compound, space group, method, mean linear thermal expansion at 300 K by a learned potential [10⁻⁶/K], mean Grüneisen parameter at 300 K by a learned potential, thermal pressure coefficient at 300 K by a learned potential [MPa/K], thermal expansion along a at 300 K by a learned potential [10⁻⁶/K], thermal expansion along b at 300 K by a learned potential [10⁻⁶/K], thermal expansion along c at 300 K by a learned potential [10⁻⁶/K]
trigonal Ag₂PdLi₃, "P3̄m1, #164", "a learned potential, quasi-harmonic to first order, on a structure that the potential relaxed and DFT didn't", 30.9, 1.98, 5.03, 30.6, 30.6, 31.5